B2 MgTl by r2SCAN (remark: without LO-TO splitting) → highest zone-center phonon frequency 150 cm⁻¹
ordered Sc₀.₄In₀.₂Al₀.₄N [R3̄m] by PET-OMat-S+D3(BJ) (machine-learned potential) (remark: without LO-TO splitting) → highest zone-center phonon frequency 709 cm⁻¹
ordered W₀.₅Mo₀.₅Se₃ [Amm2] by PBEsol (remark: without LO-TO splitting) → highest zone-center phonon frequency 292 cm⁻¹
BiGa2N3 [P3m1] by PET-OMat-S (machine-learned potential) (remark: without LO-TO splitting) → highest zone-center phonon frequency 608 cm⁻¹